Relaxed structures from a DFT study of Ta on Mo's site next to interstitial H in MoS2 (P63/mmc); 2H polytype, at the measured lattice

They can include metastable forms, forms that only their symmetry keeps from distorting, and reference structures, such as a clean host or a free molecule. Many lattices were held, and may come from another functional. Learned potentials proposed many of the starting structures, and made any amorphous part.

A supercell with the defect (1 H, 39 Mo, 80 S and 1 Ta atoms), relaxed in r2SCAN:
121
Lattice="12.676 0 0 1.5845 -2.7444 -12.324 1.5845 13.7222 0" pbc="T T T"
S 3.171 -1.832 -10.798
S 6.339 -1.831 -10.799
S 9.508 -1.831 -10.798
S 12.677 -1.83 -10.799
S 4.754 0.914 -10.798
S 7.924 0.914 -10.798
S 11.093 0.915 -10.797
S 14.261 0.915 -10.798
S 3.17 3.659 -10.798
S 6.339 3.659 -10.798
S 9.508 3.659 -10.798
S 12.677 3.66 -10.797
S 4.755 6.403 -10.798
S 7.923 6.403 -10.798
S 11.092 6.404 -10.798
S 14.262 6.404 -10.798
S 3.171 9.148 -10.798
S 6.339 9.147 -10.798
S 9.508 9.148 -10.798
S 12.676 9.148 -10.798
Mo 1.586 -0.916 -9.245
Mo 4.755 -0.916 -9.244
Mo 7.923 -0.916 -9.244
Mo 11.092 -0.915 -9.243
Mo 3.17 1.829 -9.243
Mo 6.339 1.829 -9.244
Mo 9.508 1.829 -9.243
Mo 12.677 1.83 -9.242
Mo 4.754 4.574 -9.243
Mo 7.923 4.574 -9.243
Mo 11.092 4.575 -9.244
Mo 14.261 4.575 -9.243
Mo 3.17 7.318 -9.243
Mo 6.339 7.318 -9.243
Mo 9.508 7.319 -9.244
Mo 12.677 7.319 -9.244
Mo 4.755 10.062 -9.243
Mo 7.923 10.062 -9.243
Mo 11.092 10.063 -9.243
Mo 14.262 10.063 -9.244
S 1.586 0.914 -7.689
S 4.754 0.914 -7.689
S 7.923 0.914 -7.689
S 11.092 0.915 -7.687
S 3.17 3.66 -7.688
S 6.339 3.659 -7.689
S 9.508 3.66 -7.689
S 12.676 3.661 -7.688
S 4.755 6.404 -7.688
S 7.923 6.404 -7.689
S 11.092 6.405 -7.689
S 14.261 6.405 -7.688
S 3.17 9.148 -7.688
S 6.339 9.148 -7.688
S 9.508 9.148 -7.688
S 12.677 9.149 -7.688
S 4.755 11.893 -7.688
S 7.923 11.892 -7.688
S 11.092 11.893 -7.688
S 14.262 11.893 -7.689
S 11.095 -0.958 -4.658
S 9.456 1.831 -4.664
S 12.732 1.832 -4.664
S 11.094 4.619 -4.655
S 1.596 -0.928 -4.636
S 4.756 -0.92 -4.637
S 7.917 -0.928 -4.636
S 3.182 1.825 -4.64
S 6.33 1.824 -4.64
S 1.597 4.579 -4.643
S 4.756 4.568 -4.637
S 7.915 4.578 -4.642
S 3.175 7.311 -4.638
S 6.339 7.313 -4.637
S 9.504 7.322 -4.639
S 12.684 7.324 -4.638
S 4.758 10.053 -4.637
S 7.921 10.057 -4.637
S 11.09 10.051 -4.637
S 14.271 10.051 -4.638
Mo 1.615 0.899 -3.081
Mo 4.756 0.914 -3.081
Mo 7.898 0.899 -3.081
Ta 11.095 0.885 -3.081
H 11.095 2.809 -3.081
Mo 3.172 3.655 -3.081
Mo 6.34 3.654 -3.081
Mo 9.486 3.68 -3.081
Mo 12.703 3.68 -3.081
Mo 1.59 6.402 -3.081
Mo 4.757 6.397 -3.081
Mo 7.923 6.401 -3.081
Mo 11.094 6.425 -3.081
Mo 3.175 9.136 -3.081
Mo 6.34 9.141 -3.081
Mo 9.505 9.143 -3.081
Mo 12.682 9.146 -3.081
Mo 4.76 11.883 -3.081
Mo 7.92 11.884 -3.081
Mo 11.081 11.873 -3.081
Mo 14.278 11.873 -3.081
S 3.182 1.825 -1.522
S 6.33 1.825 -1.522
S 9.456 1.832 -1.499
S 12.732 1.832 -1.499
S 1.597 4.579 -1.52
S 4.756 4.568 -1.526
S 7.915 4.579 -1.52
S 11.094 4.619 -1.508
S 3.175 7.311 -1.524
S 6.338 7.314 -1.525
S 9.504 7.322 -1.523
S 12.683 7.325 -1.524
S 1.594 10.051 -1.524
S 4.758 10.054 -1.526
S 7.921 10.057 -1.525
S 11.09 10.052 -1.525
S 3.18 12.795 -1.527
S 6.34 12.803 -1.526
S 9.502 12.794 -1.527
S 12.679 12.765 -1.505
